First-principles data

Calculations on Ag3 B1 H4 K2 [No. 143] with r2SCAN+rVV10 yield a calculated E_gap of 0.00 eV.